First-principles data

r²SCAN gives Cs2MnBr4 (I4/mmm, #139) (remark: not the ground state) a hole mass (harmonic mean over directions) of 0.553 m_e, a shear modulus (Hill average) of 7.09 GPa, a Young's modulus (Hill average) of 18.73 GPa, an elastic constant C11 of 32.37 GPa, an elastic constant C12 of 9.37 GPa and an elastic constant C13 of 10.37 GPa.
MACE-MPA-0 (machine-learned potential) predicts that Mn4Fe2PtNi3 (P4mm) has a formation energy of 0.01 eV/atom.
r²SCAN predicts that Y6Al3O2 (I4/mmm, #139) has a bulk modulus of 69 GPa.
r²SCAN gives Mg3La2O6 (R3m, #160) a hole mass (harmonic mean over directions) of 2.700 m_e.